When RbLiS (P63/mmc) is calculated with r2SCAN, the elastic stiffness constant C33 is 46.17 GPa, the elastic stiffness constant C44 is 18.27 GPa, the Poisson's ratio νH in the Hill approximation is 0.214, the polycrystalline longitudinal sound velocity is 4.431 km/s, the polycrystalline shear wave velocity is 2.674 km/s and the Debye temperature ΘD from the average sound velocity is 300.2 K.
We ran PBEsol on CdZn2Se3 (#186) and found that its elastic stiffness constant C33 is 112.6 GPa and its elastic stiffness constant C44 is 18.40 GPa.
We ran PBEsol on MgSiN2 (magnesium silicon nitride) (#156) (with the lattice vectors of MgGeN2) and found that its elastic stiffness constant C33 is 215.6 GPa and its elastic stiffness constant C44 is 62.11 GPa.
When ZrSiTe (zirconium silicon telluride) (#129) (with the lattice vectors of ZrSiSe) is calculated with PBEsol, the elastic stiffness constant C33 is 230.2 GPa, the elastic stiffness constant C44 is 124.3 GPa, the Poisson's ratio νH in the Hill approximation is 0.254, the polycrystalline longitudinal sound velocity is 6.384 km/s, the polycrystalline shear wave velocity is 3.667 km/s and the Debye temperature ΘD from the average sound velocity is 462.9 K.
In experiments on SiO2 (P3221), the C33 is 107.2 GPa (α-quartz, 298 K, constant electric field), the C44 is 57.1 GPa (quartz, single crystal, 293 K), the Poisson's ratio is 0.084 (low quartz, 296 K), the longitudinal speed of sound is 5736 m/s (quartz), the transverse speed of sound is 3.94 km/s (α-quartz) and the Debye temperature is 572 K (alpha-quartz, single crystal, 298 K, from elastic constants). When alpha-quartz silica (#154) is calculated with r2SCAN, the elastic stiffness constant C33 is 106.5 GPa, the elastic stiffness constant C44 is 58.85 GPa, the Poisson's ratio νH in the Hill approximation is 0.084, the polycrystalline longitudinal sound velocity is 6.048 km/s, the polycrystalline shear wave velocity is 4.076 km/s and the Debye temperature ΘD from the average sound velocity is 569.0 K.
We ran PBE on BaSrOS (P4/mmm) and found that its elastic stiffness constant C33 is 93.94 GPa, its elastic stiffness constant C44 is 26.56 GPa, its Poisson's ratio νH in the Hill approximation is 0.238, its polycrystalline longitudinal sound velocity is 4.719 km/s, its polycrystalline shear wave velocity is 2.767 km/s and its Debye temperature ΘD from the average sound velocity is 309.7 K.
We ran PBE+D3 on Mg2SSe (R3m) and found that its elastic stiffness constant C33 is 86.08 GPa, its elastic stiffness constant C44 is 14.70 GPa, its Poisson's ratio νH in the Hill approximation is 0.354, its polycrystalline longitudinal sound velocity is 5.326 km/s, its polycrystalline shear wave velocity is 2.531 km/s and its Debye temperature ΘD from the average sound velocity is 291.1 K.
We ran r²SCAN+rVV10 on Ga2AlP2Sb (P3m1) and found that its elastic stiffness constant C33 is 159.2 GPa, its elastic stiffness constant C44 is 38.27 GPa, its Poisson's ratio νH in the Hill approximation is 0.250, its hardness (Vickers, empirical estimate) is 6.841 GPa, its polycrystalline longitudinal sound velocity is 5.655 km/s and its polycrystalline shear wave velocity is 3.265 km/s.
When ordered Mg0.5Zn0.5Te (#115) is calculated with PBEsol, the elastic stiffness constant C33 is 60.18 GPa, the elastic stiffness constant C44 is 20.38 GPa, the Poisson's ratio νH in the Hill approximation is 0.333, the polycrystalline longitudinal sound velocity is 3.703 km/s, the polycrystalline shear wave velocity is 1.854 km/s and the Debye temperature ΘD from the average sound velocity is 198.2 K.
When YInAlN3 (#156) is calculated with optB88-vdW, the elastic stiffness constant C33 is 361.2 GPa and the elastic stiffness constant C44 is 72.85 GPa.
When Ba2BiNbO6 (#123) is calculated with PBEsol, the elastic stiffness constant C33 is 236.3 GPa, the elastic stiffness constant C44 is 41.53 GPa, the Poisson's ratio νH in the Hill approximation is 0.282, the polycrystalline longitudinal sound velocity is 5.316 km/s, the polycrystalline shear wave velocity is 2.930 km/s and the Debye temperature ΘD from the average sound velocity is 389.4 K.
When TaMoSe4 (#187) is calculated with PBE+D3(BJ), the elastic stiffness constant C33 is 48.55 GPa and the elastic stiffness constant C44 is 19.48 GPa.
We ran r²SCAN+D3(BJ) on ZnCl2 (P42/nmc) and found that its elastic stiffness constant C33 is 21.39 GPa, its elastic stiffness constant C44 is 11.32 GPa and its Poisson's ratio νH in the Hill approximation is 0.282.
When SnSi5 (#156) (with the lattice vectors of GeSi5) is calculated with r2SCAN, the elastic stiffness constant C33 is 222.6 GPa, the elastic stiffness constant C44 is 51.20 GPa, the Poisson's ratio νH in the Hill approximation is 0.294, the polycrystalline longitudinal sound velocity is 7.381 km/s, the polycrystalline shear wave velocity is 3.988 km/s and the Debye temperature ΘD from the average sound velocity is 484.2 K.
When Cs3ClBr2 (#187) is calculated with PBE, the elastic stiffness constant C33 is 22.90 GPa, the elastic stiffness constant C44 is 5.91 GPa, the Poisson's ratio νH in the Hill approximation is 0.301, the polycrystalline longitudinal sound velocity is 2.250 km/s, the polycrystalline shear wave velocity is 1.201 km/s and the Debye temperature ΘD from the average sound velocity is 109.7 K.
When HfTa2C3 (#139) is calculated with PBEsol, the elastic stiffness constant C33 is 709.7 GPa and the elastic stiffness constant C44 is 189.4 GPa.